compound	space group	functional	result
Na3VP2	Ibam	DFT-PBE	unit-cell edge length a 6.703 Å; lattice constant b 13.23 Å; lattice constant c 5.892 Å
BiCu	P6₃/mmc	DFT-PBEsol	unit-cell edge length a 4.343 Å; lattice constant c 5.091 Å; density ρ 10.88 g cm⁻³; average distance from each atom to its closest neighbor 2.679 Å; shortest Cu–neighbor distance in the first coordination shell 2.545 Å; longest Cu–neighbour distance in the first coordination sphere 2.812 Å